First-principles data

N12 gives SnSiO4 (I-4) (-3.6% uniaxial strain along [100], other dimensions held) an energy relative to the unstrained cell of 4.563 meV/atom and a uniaxial stress, positive in tension of -1.757 GPa.
optB88-vdW gives K$_3$Zn$_2$F$_7$ (I4/mmm) (biaxial ε$_∥$ = +0.8%, (100) plane) an energy relative to the unstrained cell of 0.832 meV/atom and a mean in-plane stress, positive in tension of 0.973 GPa.
LDA gives KNaCdTe$_2$ (I$\bar{4}$m2) a bulk modulus of 26 GPa.
GGA-PBEsol gives chalcopyrite silver indium sulfide (I$\bar{4}$2d) (+3% shear deformation between [100] and [001]) a calculated band gap of 0.25 eV. As measured, unstrained AgInS2 (chalcopyrite, I-42d) has a band gap of 1.9 eV (direct, at unspecified low temperature, electroreflectance).
PET-OMat-S (machine-learned potential) predicts that ScNaTe$_2$ (P$\bar{3}$m1) (remark: without LO-TO splitting) has a highest zone-center phonon frequency of 245 cm⁻¹.
GGA-PBEsol gives NaFe$_2$IO$_6$ (R3) a volume of 11.8 Å³ per atom.
LDA gives ZrPd$_2$Si$_2$ (I4/mmm) a volume of 15.2 Å³ per atom.
rev-vdW-DF2 predicts that Mg$_6$Al$_2$N (Fm$\bar{3}$m) (keeping the Mg$_6$In$_2$N lattice) has a density of states within about 0.2 eV of the Fermi level of 0.461 states/eV per atom.